Computed values

orthorhombic CuC₂N₃ (space group Cmcm, no. 63), shear strain of +3.6% between the [001] and [100] directions
functional: DD-RSH-CAM
calculated band-gap energy: 4.6 eV